Simulation summary

Calculations on atomic nitrogen adsorbed as a layer on Ir(211) (1.09 nm² cell) with rev-vdW-DF2 (remark: the surface itself rearranges; at best metastable in rev-vdW-DF2) yield an average formation energy per adsorbed species at 19.2 per square nanometre, relative to N<sub>2</sub> in the gas phase of 0.92 eV.

With r2SCAN+rVV10//rev-vdW-DF2, we obtain for atomic iodine adsorbed as a layer on Ru(0001) (1.02 nm² cell) an average formation energy per adsorbed species at 1.0 per square nanometre, relative to I2 in the gas phase of -2.86 eV, an average formation energy per adsorbed species at 2.0 per square nanometre, relative to I2 in the gas phase of -2.86 eV, an average formation energy per adsorbed species at 2.9 per square nanometre, relative to I2 in the gas phase of -2.86 eV, an average formation energy per adsorbed species at 3.9 per square nanometre, relative to I2 in the gas phase of -2.85 eV, an average formation energy per adsorbed species at 4.9 per square nanometre, relative to I2 in the gas phase of -2.75 eV and an average formation energy per adsorbed species at 5.9 per square nanometre, relative to I2 in the gas phase of -2.57 eV.

Calculations on an adlayer of Cp on Mo/Si-terminated tetragonal MoSi2(110) (1.25 nm² cell) with optB88-vdW//rev-vdW-DF2 (remark: not checked against measurements) yield an average formation energy per adsorbate at a coverage of 0.8 nm⁻², relative to gas-phase CH<sub>4</sub> and H<sub>2</sub> of 4.89 eV, an average formation energy per adsorbate at a coverage of 1.6 nm⁻², relative to gas-phase CH<sub>4</sub> and H<sub>2</sub> of 5.01 eV, an average formation energy per adsorbate at a coverage of 2.4 nm⁻², relative to gas-phase CH<sub>4</sub> and H<sub>2</sub> of 5.00 eV, an average formation energy per adsorbate at a coverage of 3.2 nm⁻², relative to gas-phase CH<sub>4</sub> and H<sub>2</sub> of 5.13 eV, an average formation energy per adsorbate at a coverage of 4.0 nm⁻², relative to gas-phase CH<sub>4</sub> and H<sub>2</sub> of 5.47 eV and an average formation energy per adsorbate at a coverage of 4.8 nm⁻², relative to gas-phase CH<sub>4</sub> and H<sub>2</sub> of 5.71 eV.

With optB88-vdW//rev-vdW-DF2, we obtain for atomic C overlayer on Si-terminated TiSi<sub>2</sub>(111), Strukturbericht type C54 (1.36 nm² cell) (remark: not checked against measurements; the surface itself rearranges) an average formation energy per adsorbate at a coverage of 5.1 nm⁻², relative to gas-phase CH<sub>4</sub> and H<sub>2</sub> of 1.57 eV, an average formation energy per adsorbate at a coverage of 6.6 nm⁻², relative to gas-phase CH<sub>4</sub> and H<sub>2</sub> of 1.68 eV, an average formation energy per adsorbate at a coverage of 10.3 nm⁻², relative to gas-phase CH<sub>4</sub> and H<sub>2</sub> of 1.88 eV and an average formation energy per adsorbate at a coverage of 11.7 nm⁻², relative to gas-phase CH<sub>4</sub> and H<sub>2</sub> of 2.00 eV.

With optB88-vdW//rev-vdW-DF2, we obtain for BH adlayer on the Rh(211) surface (1.07 nm² cell) an average formation energy per adsorbate at a coverage of 20.6 nm⁻², relative to gas-phase BH<sub>3</sub> and H<sub>2</sub> of -1.51 eV and an average formation energy per adsorbate at a coverage of 22.5 nm⁻², relative to gas-phase BH<sub>3</sub> and H<sub>2</sub> of -1.43 eV.

With optB88-vdW//rev-vdW-DF2, we obtain for atomic F adlayer on Si-terminated CoSi<sub>2</sub>(111) (1.12 nm² cell) (remark: not checked against measurements; the surface itself rearranges; lies above a mixture of thinner and denser layers in rev-vdW-DF2; the thin slab's top layer has slid) an average formation energy per adsorbed species at 9.0 per square nanometre, relative to F<sub>2</sub> in the gas phase of -3.94 eV, an average formation energy per adsorbed species at 9.9 per square nanometre, relative to F<sub>2</sub> in the gas phase of -3.89 eV and an average formation energy per adsorbed species at 11.7 per square nanometre, relative to F<sub>2</sub> in the gas phase of -3.84 eV.

Calculations on atomic nitrogen adsorbed as a layer on Co(0001) (0.85 nm² cell) with RPBE//rev-vdW-DF2 (remark: not checked against measurements) yield an average formation energy per adsorbed species at 1.2 per square nanometre, relative to N<sub>2</sub> in the gas phase of 0.03 eV, an average formation energy per adsorbed species at 4.7 per square nanometre, relative to N<sub>2</sub> in the gas phase of 0.04 eV, an average formation energy per adsorbed species at 7.1 per square nanometre, relative to N<sub>2</sub> in the gas phase of 0.16 eV, an average formation energy per adsorbed species at 9.4 per square nanometre, relative to N<sub>2</sub> in the gas phase of 0.28 eV, an average formation energy per adsorbed species at 10.6 per square nanometre, relative to N<sub>2</sub> in the gas phase of 0.42 eV and an average formation energy per adsorbed species at 11.8 per square nanometre, relative to N<sub>2</sub> in the gas phase of 0.51 eV.

With rev-vdW-DF2, we obtain for SiF adlayer on the Ni/Si-terminated NiSi(111) surface (1.16 nm² cell) (remark: not checked against measurements; at best metastable in rev-vdW-DF2; lies above a mixture of thinner and denser layers in rev-vdW-DF2) an integral formation energy per adsorbate at 12.1 nm⁻² coverage, vs. HF(g), SiH<sub>4</sub>(g) and H<sub>2</sub>(g) of -1.23 eV.

Calculations on CN adlayer on the Mo(111) surface (1.2 nm² cell) with rev-vdW-DF2 yield an integral formation energy per adsorbate at 0.8 nm⁻² coverage, vs. CH<sub>4</sub>(g), NH<sub>3</sub>(g) and H<sub>2</sub>(g) of 0.59 eV, an integral formation energy per adsorbate at 3.3 nm⁻² coverage, vs. CH<sub>4</sub>(g), NH<sub>3</sub>(g) and H<sub>2</sub>(g) of 0.46 eV, an integral formation energy per adsorbate at 5.8 nm⁻² coverage, vs. CH<sub>4</sub>(g), NH<sub>3</sub>(g) and H<sub>2</sub>(g) of 0.68 eV, an integral formation energy per adsorbate at 7.5 nm⁻² coverage, vs. CH<sub>4</sub>(g), NH<sub>3</sub>(g) and H<sub>2</sub>(g) of 0.82 eV and an integral formation energy per adsorbate at 9.2 nm⁻² coverage, vs. CH<sub>4</sub>(g), NH<sub>3</sub>(g) and H<sub>2</sub>(g) of 1.15 eV.

Calculations on a layer of adsorbed N(CH<sub>3</sub>)<sub>2</sub> on the Si-terminated PtSi(011) slab (axes labelled so that b < a < c) (1.58 nm² cell) with rev-vdW-DF2 (remark: not checked against measurements; the surface itself rearranges; a forced packing, past saturation) yield an integral formation energy per adsorbate at 6.3 nm⁻² coverage, vs. CH<sub>4</sub>(g), NH<sub>3</sub>(g) and H<sub>2</sub>(g) of 1.32 eV and an integral formation energy per adsorbate at 7.6 nm⁻² coverage, vs. CH<sub>4</sub>(g), NH<sub>3</sub>(g) and H<sub>2</sub>(g) of 2.10 eV.

With RPBE//rev-vdW-DF2, we obtain for a layer of Br* adatoms on Si-terminated TiSi(210) (axis convention b < c < a) (0.97 nm² cell) (remark: not checked against measurements) an average formation energy per adsorbed species at 9.2 per square nanometre, relative to Br<sub>2</sub> in the gas phase of -0.94 eV and an average formation energy per adsorbed species at 10.3 per square nanometre, relative to Br<sub>2</sub> in the gas phase of -0.71 eV.

With rev-vdW-DF2, we obtain for an atomic I adlayer on the Sc/Si-terminated ScSi(010) surface (c < a < b) (1.16 nm² cell) (remark: not checked against measurements; the program warned about an electronic state) an average formation energy per adsorbed species at 0.9 per square nanometre, relative to I2 in the gas phase of -2.73 eV, an average formation energy per adsorbed species at 1.7 per square nanometre, relative to I2 in the gas phase of -2.69 eV, an average formation energy per adsorbed species at 2.6 per square nanometre, relative to I2 in the gas phase of -2.64 eV, an average formation energy per adsorbed species at 3.4 per square nanometre, relative to I2 in the gas phase of -2.61 eV, an average formation energy per adsorbed species at 4.3 per square nanometre, relative to I2 in the gas phase of -2.52 eV and an average formation energy per adsorbed species at 5.2 per square nanometre, relative to I2 in the gas phase of -2.44 eV.

With RPBE//rev-vdW-DF2, we obtain for a cyclopentadienyl (Cp) adlayer on N/Ti-terminated TiN(100) (1.34 nm² cell) (remark: not checked against measurements) an average formation energy per adsorbate at a coverage of 0.7 nm⁻², relative to gas-phase CH<sub>4</sub> and H<sub>2</sub> of 6.35 eV, an average formation energy per adsorbate at a coverage of 1.5 nm⁻², relative to gas-phase CH<sub>4</sub> and H<sub>2</sub> of 6.40 eV, an average formation energy per adsorbate at a coverage of 2.2 nm⁻², relative to gas-phase CH<sub>4</sub> and H<sub>2</sub> of 6.42 eV, an average formation energy per adsorbate at a coverage of 3.0 nm⁻², relative to gas-phase CH<sub>4</sub> and H<sub>2</sub> of 6.60 eV, an average formation energy per adsorbate at a coverage of 3.7 nm⁻², relative to gas-phase CH<sub>4</sub> and H<sub>2</sub> of 7.07 eV and an average formation energy per adsorbate at a coverage of 4.5 nm⁻², relative to gas-phase CH<sub>4</sub> and H<sub>2</sub> of 7.43 eV.

With rev-vdW-DF2, we obtain for adsorbed layer of N atoms on Al/Ni-terminated NiAl(110) (0.94 nm² cell) (remark: not checked against measurements; the surface itself rearranges; lies above a mixture of thinner and denser layers in rev-vdW-DF2) an average formation energy per adsorbed species at 8.5 per square nanometre, relative to N<sub>2</sub> in the gas phase of -0.14 eV.

With RPBE//rev-vdW-DF2, we obtain for an adlayer of atomic Al on Al/Co-terminated CoAl(110) (0.91 nm² cell) (remark: not checked against measurements) a mean energy of formation per adsorbate from Al(s) at 14.3 per nm² of -0.41 eV and a mean energy of formation per adsorbate from Al(s) at 15.4 per nm² of -0.35 eV.

Calculations on an adlayer of CH3O on Si-terminated Mo3Si(110) (1.35 nm² cell) with RPBE//rev-vdW-DF2 (remark: not checked against measurements; the surface itself rearranges; at best metastable in rev-vdW-DF2) yield an integral formation energy per adsorbate at 12.6 nm⁻² coverage, vs. CH<sub>4</sub>(g), H<sub>2</sub>O(g) and H<sub>2</sub>(g) of 1.93 eV.

With RPBE//rev-vdW-DF2, we obtain for an adlayer of iPr-amd on Ni-terminated δ-Ni2Si(100) (axes b < a < c) (1.57 nm² cell, iPr-amd: N,N'-diisopropylacetamidinate) (remark: not checked against measurements) an integral formation energy per adsorbate at 0.6 nm⁻² coverage, vs. CH<sub>4</sub>(g), NH<sub>3</sub>(g) and H<sub>2</sub>(g) of 8.36 eV, an integral formation energy per adsorbate at 1.3 nm⁻² coverage, vs. CH<sub>4</sub>(g), NH<sub>3</sub>(g) and H<sub>2</sub>(g) of 8.61 eV and an integral formation energy per adsorbate at 1.9 nm⁻² coverage, vs. CH<sub>4</sub>(g), NH<sub>3</sub>(g) and H<sub>2</sub>(g) of 9.10 eV.

Calculations on an adlayer of CHC on Al-terminated Al3Ta(110) (1.4 nm² cell) with optB88-vdW//rev-vdW-DF2 (remark: not checked against measurements; the surface itself rearranges; a forced packing, past saturation) yield an average formation energy per adsorbate at a coverage of 12.9 nm⁻², relative to gas-phase CH<sub>4</sub> and H<sub>2</sub> of 4.03 eV.

With optB88-vdW//rev-vdW-DF2, we obtain for atomic N adlayer on Si-terminated NbSi<sub>2</sub>(10-12) (1.53 nm² cell) (remark: not checked against measurements; the surface itself rearranges; at best metastable in rev-vdW-DF2) an average formation energy per adsorbed species at 12.4 per square nanometre, relative to N<sub>2</sub> in the gas phase of -0.89 eV.

With RPBE//rev-vdW-DF2, we obtain for atomic N overlayer on the Si-terminated (112) plane of WSi<sub>2</sub> with tetragonal crystal structure (1.24 nm² cell) (remark: not checked against measurements; the surface itself rearranges; may be far too high, as forms that rebuild the surface were set aside) an average formation energy per adsorbed species at 12.1 per square nanometre, relative to N<sub>2</sub> in the gas phase of -0.21 eV and an average formation energy per adsorbed species at 12.9 per square nanometre, relative to N<sub>2</sub> in the gas phase of -0.16 eV.

Calculations on CH<sub>3</sub>CH(CH<sub>2</sub>)CH<sub>3</sub>-covered Al-terminated γ-TiAl(110) (1.37 nm² cell) with rev-vdW-DF2 (remark: not checked against measurements) yield an average formation energy per adsorbate at a coverage of 0.7 nm⁻², relative to gas-phase CH<sub>4</sub> and H<sub>2</sub> of 2.40 eV.